## Ni replacing Si at the Σ5 (310) symmetric tilt boundary about [001] in fluorite-structured NiSi2, on an Si site 2.7 Å from the boundary plane, one antisite atom per 0.92 nm²
r2SCAN results
remark: not checked against measurements
segregation energy from substitutional solution in the NiSi2 bulk (negative when the solute is bound): 0.79 eV